compound & space group & functional & result \\
\hline
V2NbBaO8 & C2/m & r2SCAN+U & E_f -2.79 eV atom⁻¹ \\
TlRbS5 & Cm & r2SCAN+SOC & electronic band gap at the r2SCAN+SOC level 1.49 eV \\